According to transition-state theory on r2SCAN+rVV10, the reaction O-Si(nPr)(OMe)2* + H2O → O-Si(nPr)(OH)(OMe)* + MeOH (co-reactant's ligand exchange; following O-H* + Si(nPr)(OMe)3 → O-Si(nPr)(OMe)2* + MeOH; the grafted Si is bonded to one O of the surface) on amorphous SiO2 with 4.1 OH per nm² (1.45 nm² cell) (remark: this method missed its lab check on barriers; one patch of a glass that a learned potential made) has a log10 of the surface reaction rate constant in s⁻¹, starting from the adsorbed state, at 300 °C of 3.8 and a log10 of the surface reaction rate constant in s⁻¹, starting from the adsorbed state, at 400 °C of 4.9.

At the transition-state theory on RPBE//r2SCAN+rVV10 level, the reaction CH3* + H* → CH4(g) (recombinative desorption) at the two atoms of one dimer (Si-CH3 and Ge-H) on otherwise Cl-covered Si(001)-2×1 (2.36 nm² cell) (remark: r2SCAN+rVV10 missed its lab check on barriers; a higher saddle may lie on the way; other bonds change too; the surface rearranged as it relaxed) shows a base-10 logarithm of the rate constant in s⁻¹ for crossing the activation barrier at 400 °C of -3.0, a base-10 logarithm of the rate constant in s⁻¹ for crossing the activation barrier at 600 °C of 0.8, a base-10 logarithm of the rate constant in s⁻¹ for crossing the activation barrier at 800 °C of 3.2 and a base-10 logarithm of the rate constant in s⁻¹ for crossing the activation barrier at 1000 °C of 4.8.

At the transition-state theory on rev-vdW-DF2//r2SCAN+rVV10 level, the reaction Al (adatom) + Si (top layer) → Al (top layer) + Si (adatom) (an adatom's exchange into the top layer) on clean Si0.5Ge0.5(001)-2×1, strained to the lattice of Si (−2.0%) (2.36 nm² cell) (remark: not checked against measurements; one random arrangement of the alloy) shows a log₁₀ of the first-order rate constant for barrier crossing at 400 °C, in s⁻¹ of 5.1, a log₁₀ of the first-order rate constant for barrier crossing at 600 °C, in s⁻¹ of 7.0, a log₁₀ of the first-order rate constant for barrier crossing at 800 °C, in s⁻¹ of 8.1 and a log₁₀ of the first-order rate constant for barrier crossing at 1000 °C, in s⁻¹ of 8.9.

At the transition-state theory on ωB97M-V//r2SCAN+rVV10 level, the reaction Cl* + H* → HCl(g) (recombinative desorption) at a threefold atom at the trench's edge and the dimer atom that it bears (Ga-Cl and As-H) on GaAs (001) (beta2(2x4) reconstruction, otherwise clean) (2.55 nm² cell) (remark: r2SCAN+rVV10 missed its lab check on barriers; the products lie above the transition state) shows a log₁₀ of the first-order rate constant for barrier crossing at 400 °C, in s⁻¹ of 2.0, a log₁₀ of the first-order rate constant for barrier crossing at 550 °C, in s⁻¹ of 4.0 and a log₁₀ of the first-order rate constant for barrier crossing at 700 °C, in s⁻¹ of 5.4.

According to transition-state theory on ωB97M-V//r2SCAN+rVV10, the reaction Hf-N-H* + TaCl5 → Hf-N-TaCl4* + HCl (next cycle's ligand exchange; following N-H* + HfCl4 → N-HfCl3* + HCl and then N-HfCl3* + NH3 → N-HfCl2(NH2)* + HCl and then N-HfCl2(NH2)* + NH3 → N-HfCl(NH2)2* + HCl and then N-HfCl(NH2)2* + NH3 → N-Hf(NH2)3* + HCl; the grafted Hf is bonded to one N and two NH2 of the surface) on β-Si₃N₄(0001) surface with 6.0 NH₂/nm² and 6.0 NH/nm² (1.50 nm² cell) (remark: r2SCAN+rVV10 missed its lab check on barriers; a higher saddle may lie on the way; other bonds change too; the products lie above the transition state) has a log10 of the surface reaction rate constant in s⁻¹, starting from the adsorbed state, at 100 °C of 5.7, a log10 of the surface reaction rate constant in s⁻¹, starting from the adsorbed state, at 200 °C of 7.5, a log10 of the surface reaction rate constant in s⁻¹, starting from the adsorbed state, at 300 °C of 8.6 and a log10 of the surface reaction rate constant in s⁻¹, starting from the adsorbed state, at 400 °C of 9.5.

According to transition-state theory on r2SCAN+rVV10, the reaction O-H* + CoCp2 → O-Co(C5H5)* + CpH (first ligand exchange) on hydroxylated α-Al₂O₃(0001) with 15.3 bridging OH/nm² (1.37 nm² cell) (remark: this method missed its lab check on barriers; a higher saddle may lie on the way; a lower path may exist; a spin crossing wasn't calculated; its electronic state is in doubt; the path was followed in a higher electronic state) has a log10 of the surface reaction rate constant in s⁻¹, starting from the adsorbed state, at 100 °C of -18.1, a log10 of the surface reaction rate constant in s⁻¹, starting from the adsorbed state, at 200 °C of -11.6, a log10 of the surface reaction rate constant in s⁻¹, starting from the adsorbed state, at 300 °C of -7.4 and a log10 of the surface reaction rate constant in s⁻¹, starting from the adsorbed state, at 400 °C of -4.4.

According to transition-state theory on rev-vdW-DF2//r2SCAN+rVV10, the reaction AsH2* + H* → AsH* + H2(g) (elimination from an adsorbed fragment; the group's H leaves with the other site's H, and its As atom bonds to that site) at the two atoms of one dimer (Si-AsH2 and Si-H) on 2×1-reconstructed Si(001), otherwise H-terminated (2.36 nm² cell) (remark: not checked against measurements; a structure isn't fully relaxed) has a log₁₀ of the first-order rate constant for barrier crossing at 400 °C, in s⁻¹ of -2.0, a log₁₀ of the first-order rate constant for barrier crossing at 600 °C, in s⁻¹ of 1.9, a log₁₀ of the first-order rate constant for barrier crossing at 800 °C, in s⁻¹ of 4.3 and a log₁₀ of the first-order rate constant for barrier crossing at 1000 °C, in s⁻¹ of 6.0.

According to transition-state theory on r2SCAN+rVV10, the reaction GeH4(g) → GeH3* + H* (dissociative adsorption) at the two atoms of one dimer (bare Ge and bare Ge) on adsorbate-free Si₀.₇₅Ge₀.₂₅(001)-(2×1) with its in-plane lattice constrained to that of Si (−1.0%) (2.36 nm² cell) (remark: this method missed its lab check on barriers; one random arrangement of the alloy) has a log10 of the surface reaction rate constant in s⁻¹, starting from the adsorbed state, at 800 °C of 9.6 and a log10 of the surface reaction rate constant in s⁻¹, starting from the adsorbed state, at 1000 °C of 10.0.

According to transition-state theory on HSE06-D3(BJ)//r2SCAN+rVV10 with a ωB97M-V cluster correction, the reaction C (second layer) + Si (top layer) → C (top layer) + Si (second layer) (direct exchange between the top two layers; the two bonded atoms swap places directly, with no adatom or vacancy to help) on strained Si(001)-2x1:H (−1.5% in-plane, negative for compression) (2.29 nm² cell) (remark: not checked against measurements; a spin crossing wasn't calculated; a structure isn't fully relaxed; its electronic state is in doubt) has a log₁₀ of the first-order rate constant for barrier crossing at 400 °C, in s⁻¹ of -10.9, a log₁₀ of the first-order rate constant for barrier crossing at 600 °C, in s⁻¹ of -5.3, a log₁₀ of the first-order rate constant for barrier crossing at 800 °C, in s⁻¹ of -1.7 and a log₁₀ of the first-order rate constant for barrier crossing at 1000 °C, in s⁻¹ of 0.7.

At the transition-state theory on HSE06-D3(BJ)//r2SCAN+rVV10 level, the reaction O-Ti(OiPr)3* + H2O → O-Ti(OH)(OiPr)2* + iPrOH (co-reactant's ligand exchange; following O-H* + Ti(OiPr)4 → O-Ti(OiPr)3* + iPrOH; the grafted Ti is bonded to one O and one OH of the surface) on amorphous InGaZnO₄ with 6.9 OH groups per square nanometer (1.16 nm² cell) (remark: r2SCAN+rVV10 missed its lab check on barriers; one patch of a glass that a learned potential made; the products lie above the transition state) shows a log10 of the surface reaction rate constant in s⁻¹, starting from the adsorbed state, at 400 °C of 6.1.

At the transition-state theory on HSE06-D3(BJ)//r2SCAN+rVV10 level, the reaction OH* + EtSH → SEt* + H2O (surface group's replacement) on hydroxylated m-HfO₂(1̄11) with 2.3 terminal and 2.3 bridging OH groups per nm² (1.31 nm² cell) (remark: not checked against measurements; the barrier may be largely the molecule's release from another site; the products lie above the transition state) shows a log10 of the surface reaction rate constant in s⁻¹, starting from the adsorbed state, at 100 °C of 9.1, a log10 of the surface reaction rate constant in s⁻¹, starting from the adsorbed state, at 200 °C of 9.9, a log10 of the surface reaction rate constant in s⁻¹, starting from the adsorbed state, at 300 °C of 10.5 and a log10 of the surface reaction rate constant in s⁻¹, starting from the adsorbed state, at 400 °C of 10.9.

At the transition-state theory on ωB97M-V//r2SCAN+rVV10 level, the reaction Ge-H* + AlMe2(OiPr) → Ge-AlMe(OiPr)* + CH4 (ligand exchange on a hydrogen-ended surface) on H-passivated Ge(100)-(2×1), each dimer atom bonded to one H (1.28 nm² cell) (remark: not checked against measurements) shows a log10 of the surface reaction rate constant in s⁻¹, starting from the adsorbed state, at 100 °C of -4.8, a log10 of the surface reaction rate constant in s⁻¹, starting from the adsorbed state, at 200 °C of -1.1, a log10 of the surface reaction rate constant in s⁻¹, starting from the adsorbed state, at 300 °C of 1.4 and a log10 of the surface reaction rate constant in s⁻¹, starting from the adsorbed state, at 400 °C of 3.1.

According to transition-state theory on rev-vdW-DF2//r2SCAN+rVV10, the reaction N (adatom) + As (top layer) → N (top layer) + As (adatom) (an adatom's exchange into the top layer) on clean (110) surface of AlAs (1.36 nm² cell) (remark: not checked against measurements; a lower path may exist) has a log₁₀ of the first-order rate constant for barrier crossing at 400 °C, in s⁻¹ of 11.0, a log₁₀ of the first-order rate constant for barrier crossing at 550 °C, in s⁻¹ of 11.3 and a log₁₀ of the first-order rate constant for barrier crossing at 700 °C, in s⁻¹ of 11.5.

According to transition-state theory on HSE06-D3(BJ)//r2SCAN+rVV10, the reaction O-H* + ZrCl4 → O-ZrCl3* + HCl (first ligand exchange) on hydroxylated β-Ga2O3(010), with 5.8 terminal OH and 5.8 bridging OH per nm² (1.37 nm² cell) (remark: r2SCAN+rVV10 missed its lab check on barriers; other bonds change too; the products lie above the transition state) has a log10 of the surface reaction rate constant in s⁻¹, starting from the adsorbed state, at 100 °C of 1.4, a log10 of the surface reaction rate constant in s⁻¹, starting from the adsorbed state, at 200 °C of 3.7, a log10 of the surface reaction rate constant in s⁻¹, starting from the adsorbed state, at 300 °C of 5.2 and a log10 of the surface reaction rate constant in s⁻¹, starting from the adsorbed state, at 400 °C of 6.3.

According to transition-state theory on r2SCAN+rVV10, the reaction HfCl4 → HfCl3* + Cl* (dissociative adsorption) on bare W(110) (1.13 nm² cell) (remark: this method missed its lab check on barriers; a lower path may exist) has a log10 of the surface reaction rate constant in s⁻¹, starting from the adsorbed state, at 100 °C of 11.3, a log10 of the surface reaction rate constant in s⁻¹, starting from the adsorbed state, at 200 °C of 11.5, a log10 of the surface reaction rate constant in s⁻¹, starting from the adsorbed state, at 300 °C of 11.6 and a log10 of the surface reaction rate constant in s⁻¹, starting from the adsorbed state, at 400 °C of 11.7.

At the transition-state theory on RPBE//r2SCAN+rVV10 level, the reaction H* + H* → H2(g) (recombinative desorption) at two neighbouring top atoms (N-H and N-H) on H-covered (0001̄) surface of GaN (H on three top atoms in four, 1.05 nm² cell) (remark: r2SCAN+rVV10 missed its lab check on barriers; a lower path may exist; a spin crossing wasn't calculated; an unconfirmed saddle; its electronic state is in doubt) shows a log₁₀ of the first-order rate constant for barrier crossing at 700 °C, in s⁻¹ of -10.6, a log₁₀ of the first-order rate constant for barrier crossing at 900 °C, in s⁻¹ of -6.1 and a log₁₀ of the first-order rate constant for barrier crossing at 1100 °C, in s⁻¹ of -3.0.

At the transition-state theory on RPBE//r2SCAN+rVV10 level, the etch step *NbF2 + *F → NbF3(g) (the Nb is an adatom, and takes F from the terrace) on (110) surface of niobium carrying 3.3 F per nm² on the terrace (1.23 nm² cell) (remark: not checked against measurements; the products lie above the transition state) shows a log10 of the barrier-crossing rate constant in s⁻¹ at 25 °C of 2.5, a log10 of the barrier-crossing rate constant in s⁻¹ at 250 °C of 7.1 and a log10 of the barrier-crossing rate constant in s⁻¹ at 600 °C of 9.5.